First-principles data

At the r²SCAN+rVV10 level, an SnS-type monolayer of SnSe (at -4% biaxial strain, relaxed from a polar start) (remark: not checked against measurements) shows a length of the shortest Sn–Se bond at the 5-coordinated Sn site of 2.70 angstrom and a largest Sn–Se interatomic distance for Sn with 5 neighbours of 3.17 angstrom.